Computed values

At the r2SCAN on r2SCAN+rVV10 geometries level, a t-ZrO2 (001) slab in vacuum (P42/nmc, 2 cation layers) (indexing cell 3.6 Å × 3.6 Å × 5.2 Å, H2O uptake of 2 per 26 Å² per side) (remark: not checked against measurements; the film left that phase as it relaxed, and what it became depends on the search; sensitive to the arrangement of H) shows a magnitude of the vacuum-level step across the film of 0.00 eV.